DFT results

monoclinic hafnium dioxide (#14), Sn–W defect pair (Sn_Hf–W_Hf), most stable configuration of each charge state by hybrid DFT (HSE06) (remark: its two charges lie on unlike sites or axes; not checked against measurements) -> transition level above valence band (+1/0) 3.53 eV, pressure coefficient of the transition level's height above the valence band (+1/0) 7 meV/GPa, pressure coefficient of the transition level's depth below the conduction band (+1/0) -6 meV/GPa
bare Cu(111), Si atom (bonded to 3 O and C) of intact adsorbed (3-aminopropyl)triethoxysilane, coverage 0.67 per nm² by PBEsol ΔSCF on r²SCAN+rVV10 geometries (remark: not checked against measurements; the hole is probably overscreened in this small cell) -> core-level Si 2p3/2 binding-energy shift (relative to Si bonded to 3 O and C in gaseous APTES, after adding the adsorbate-free surface's work function) -0.11 eV
normal spinel magnesium aluminum oxide, Ru interstitial defect by hybrid DFT (HSE06) (remark: a lower state may be missing; less sure for a partly filled d or f shell; a charge may not be stable; the host's gap may be too narrow; this method missed its lab check) -> transition level above valence band (+2/+1) 5.00 eV, transition level below conduction band (+2/+1) 2.19 eV, transition level above valence band (+1/0) 5.22 eV, transition level below conduction band (+1/0) 1.96 eV
InAs:Zr (F-43m, N_Zr = 5.6×10²⁰ cm⁻³, 3.12% of In sites), periodic array of neutral dopants, at the undoped r2SCAN+rVV10 lattice, site symmetry 222, no spin-orbit coupling by DFT (r2SCAN) (remark: not checked against measurements; another form is close in energy, and other methods may prefer it; dopant states pin the Fermi level, so the carrier count is an estimate) -> Fermi level above the conduction band edge 0.850 eV
adsorbed Al(C2H5)3 on IrAl(110) (mixed Al/Ir termination, CH2CHCH2 precoverage 2.9 nm⁻²), 1.02 nm² surface supercell by optB88-vdW//rev-vdW-DF2 (remark: the same calculation in rev-vdW-DF2 missed its lab check on clean surfaces; an adsorbed state may be short-lived; it may split as it lands) -> adsorption energy (negative if bound) -1.14 eV
detachment of the CCHCHCHCH ring from Ru(cyclo[CCHCHCHCH])(CH3)(CO)2* on Ru(0001), with the ring and Ru(CH3)(CO)2 both remaining adsorbed by harmonic transition-state theory on rev-vdW-DF2 (remark: this method missed its lab check on barriers; a ligand is bound by another atom than usual; an adsorbate's ring lies on the surface, and has nearly left its metal) -> log10 of the forward rate constant in s⁻¹ (200 °C) 2.8, log10 of the forward rate constant in s⁻¹ (300 °C) 4.5, log10 of the forward rate constant in s⁻¹ (400 °C) 5.8
reaction Co(iPr-amd)2* + O* → Co(CH3CH(CH2)NC(CH3)NCH(CH3)CH3)(iPr-amd)* + OH* on Co(0001), iPr-amd: N,N'-diisopropylacetamidinate by harmonic transition-state theory on RPBE//rev-vdW-DF2 -> log10 of the forward rate constant in s⁻¹ (200 °C, per site at unit coverages) 0.2, log10 of the forward rate constant in s⁻¹ (300 °C, per site at unit coverages) 2.4, log10 of the forward rate constant in s⁻¹ (400 °C, per site at unit coverages) 4.0, log10 of the backward rate constant in s⁻¹ (300 °C, per site at unit coverages) 7.6
initially bare 4H-SiC(11-20), after adsorbing 29.8 F per nm², reaction 1/2 F2(g) → F(surface), 1.07 nm² cell by rev-vdW-DF2//r²SCAN+rVV10 (remark: r2SCAN+rVV10 missed its lab check on metals; a rebuilt layer, which a real surface needn't reach) -> mean reaction energy (from zero up to this coverage) -3.80 eV, mean reaction energy (from 22.4 per nm² up to this coverage) -3.24 eV